First-principles data

| compound | space group | system | functional | remark | result |
|---|---|---|---|---|---|
| delta-HAlO₂ | Pmn2₁ | - | HSE06@PBE | - | calculated smallest direct gap 7.524 eV |
| Hf₂Zr₂AuCu intermetallic | C2/m | biaxially strained by -3% in the (010) plane | DFT-LDA | - | density of states within about 0.2 eV of the Fermi level 0.573 states/eV per atom |
| ScInN₂ (scandium indium nitride) | Pm | uniaxial [100] strain of -1.5% | PET-OMat-S (machine-learned potential) | - | volume 12 Å³ per atom |
| Pt₂Co₃Ni₃ intermetallic | P4mm | - | LAK | doubtful: it includes the strain energy of another functional's geometry | energy of formation -0.1 eV per atom |
| La₂AuZn intermetallic | P4/mmm | ε_biax = +2.4% in the (001) plane, all other strains zero | DFT (PBE) | doubtful | energy relative to the unstrained cell 10.76 meV/atom |
| WVSi₂ (tungsten vanadium silicide) | Pmc2₁ | - | DFT (PBE) | - | density 8.708 g/cm³; mean distance to the nearest neighbour 2.459 Å; lattice constant a 4.049 Å; lattice constant b 4.730 Å; lattice constant c 5.793 Å; mean distance from the V site to its 7 nearest neighbours 2.548 Å |
| MgCd2ZnS4 | Pm | - | DFT (PBEsol) | - | hole mass (harmonic mean over directions) 0.456 m_e; shear modulus (Hill average) 20.00 GPa; Young's modulus (Hill average) 54.26 GPa; Poisson's ratio (Hill average) 0.357; longitudinal speed of sound in a polycrystal 4.714 km/s |
| Na3ScI6 | Fm-3m | at 4.5 GPa | PET-MAD-S 1.6 (machine-learned potential) | - | volume 34 Å³ per atom |
| Ca₂TaSnO₆ (calcium tantalum tin oxide) | P4/mmm | under an applied pressure of 2.5 GPa | DFT-LDA | - | lattice constant a 5.613 Å; lattice constant c 3.957 Å; density 6.337 g/cm³; mean distance to the nearest neighbour 2.143 Å |
| TiB12C2 | R-3m | - | DFT-LDA | doubtful: it includes the strain energy of another functional's geometry | energy of formation -0.1 eV per atom |
| AgTlSe₂ (silver thallium selenide) | I4̄m2 | - | SevenNet-l3i5 (machine-learned potential) | doubtful: it relaxed to a cell whose proportions differ from the given one's by over 8% | lowest optical phonon at the zone centre (negative if imaginary) 14.38 cm⁻¹ |
| cubic In₂Ge₂O₇ | - | biaxially strained by +0.5% in the (110) plane | r2SCAN meta-GGA | doubtful | hole mass (harmonic mean over directions) 1.867 m_e |
| Cs3NiF5 | P4/mbm | - | PBE+U | - | lattice constant a 7.960 Å; lattice constant c 6.737 Å |
| TiSiO4 | Cmmm | - | PBE+U | - | calculated band gap 1.5 eV |
| ZrW₂MoN₄ (zirconium tungsten molybdenum nitride) | P2/m | - | DFT (PBEsol) | - | shortest distance from Zr to its first shell of neighbours 2.237 Å; longest distance from Zr to its first shell of neighbours 2.251 Å |
| Pb₂BiNbO₆ (lead bismuth niobium oxide) | P4/mmm | - | revTPSS | doubtful: it includes the strain energy of another functional's geometry | energy of formation -1.4 eV per atom |